formula	system	functional	remark	Se 4p share of the extra electron's orbital in the relaxed anion [%]	N 2p share of the extra electron's orbital in the relaxed anion [%]	H 1s share of the extra electron's orbital in the relaxed anion [%]	Se 4s share of the extra electron's orbital in the relaxed anion [%]	share of the extra electron's orbital in the relaxed anion that lies outside the free atoms' occupied shells [%]	root-mean-square radius of the extra electron's orbital in the relaxed anion [Å]
gaseous Se(NH2)(NEt2)	name: amido(diethylamido)selenium	ωB97M-V//ωB97X-D3(BJ)	the ion is at best metastable	44	42	5	4	4	2.1